DFT results

According to PBEsol+D3, a sheet of Sn3GeS2Se6 (remark: doubtful: it includes the strain energy of another functional's geometry) has an alloy formation energy referenced to the corresponding Sn2SSe3 and Ge2SSe3 sheets of 10.31 meV/atom.